Crystal & Symmetry & Case & Functional & Remark & Result \\
\hline
dissociation of adsorbed CH₃NH into adsorbed CH₂NH and H on the Al/Ir-terminated IrAl(110) surface & - & - & rev-vdW-DF2 & - & length of the breaking C-H bond in the transition state 1.46 angstrom; imaginary frequency of the transition state (magnitude, rigid slab) 768 cm^-1; net Bader charge of the adsorbate at the transition state -0.62 e; zero-point energy correction to the forward activation energy -0.14 eV \\
amorphous In-Ga-Zn oxide (In:Ga:Zn = 1:1:2) & - & Ga atom (bonded to 4 O at 1.82 to 1.91 Å) (the lower in coupling of 2 such), defect-free, quenched sample 1 & r²SCAN with semicore states & such values missed their lab check; a learned potential made the glass & nuclear quadrupole coupling constant C_Q of ⁷¹Ga -17.5 MHz \\
Mo(CO)6 adsorbed on hydroxylated anatase TiO2(001), with 4.7 terminal OH per nm² & - & coverage 0.78 per nm², intact & RPA+rSE@PBEsol//r²SCAN+rVV10 & not checked against measurements; the real surface's reconstruction is left out & Ead (negative values indicate attraction to the surface) -0.60 eV \\
aniline adsorbed on bare β-Ga2O3(010) & - & not dissociated, surface concentration 0.73E14 cm-2 & r²SCAN+rVV10 & the surface is metastable, as it has a lower form & substrate deformation energy E_def,sub 0.53 eV; molecular deformation energy on adsorption 0.42 eV; adsorbate-surface interaction energy E_int at the adsorbed geometry -3.26 eV; nonlocal dispersion contribution to the adsorption energy -0.45 eV \\
reduced-density amorphous InGaZnO₄ (ρ = 5.53 g cm⁻³) & - & In atom (neighbours O at 2.03, 2.11, 2.21, 2.24 and 2.27 Å; nearest metal Ga at 2.91 Å; 4.86 Å from the defect) at an O vacancy (charge +1; the missing O was bonded to 1 In, 1 Ga and 1 Zn; nearest metals In at 2.3 Å, Zn at 2.3 Å, Ga at 2.6 Å, Zn at 3.2 Å and Zn at 3.4 Å) & HSE06 on r²SCAN geometries & not checked against measurements; a learned potential made the glass; it may ionize in a larger cell; this method's Ga and In couplings were 30 to 70% too small in two measured radicals; the isotropic part lacks core polarization & ¹¹⁵In isotropic hyperfine coupling constant 91.0 MHz; principal ¹¹⁵In hyperfine coupling constant of least magnitude 88.0 MHz; A_mid(¹¹⁵In) (hyperfine principal value of intermediate magnitude) 89.0 MHz; principal hyperfine parameter Aii of ¹¹⁵In (largest in magnitude) 95.0 MHz \\
a-SiO₂ (4.1 OH/nm²) & - & C atom (in a molecule with no bond to the surface; bonded to 3 H and N; one of 6 alike) of intact adsorbed SiH(NMe2)3, coverage 0.69 × 10¹⁴ cm⁻² & HSE06 ΔSCF on r²SCAN+rVV10 geometries & not checked against measurements; one small patch, and a learned potential made the glass; the surface is metastable, as it has a lower form & C 1s XPS chemical shift vs. gas-phase SiH[N(CH3)2]3 (C bonded to 3 H and N) -0.05 eV \\
Al₂O₃(0001) (α phase, clean surface) & - & C atom (bonded to 3 H and N; one of 4 alike) of intact adsorbed W(NtBu)2(NMe2)2, coverage 0.73 × 10¹⁴ cm⁻² & r²SCAN+rVV10 & - & min. C-H bond distance 1.09 angstrom; longest C–H bond 1.10 angstrom; internuclear distance of the carbon-nitrogen bond 1.48 angstrom; vertical distance above the highest heavy atom of the adsorbate-free surface 2.7 angstrom \\
HfSiO4 & I41/amd & N on O's site, charge +2, spin 1/2, about C1 symmetry, nucleus: O with 1 Si at 1.60 Å and 2 Hf at 2.14 to 2.33 Å, 2.48 Å from the atom with the most spin & r²SCAN on HSE06 geometries & a lower, rearranged state exists; in a test radical the isotropic part was over 25% off the all-electron value & isotropic part of the ¹⁷O hyperfine tensor -10.6 MHz; ¹⁷O axial hyperfine parameter b with A∥ = a + 2b -10.4 MHz \\